First-principles data

| Crystal | Space group | Theory | ΔHf [eV per atom] |
|---|---|---|---|
| Ir2GeSi2 | I4/mmm | DFT (PBEsol) | -0.3 |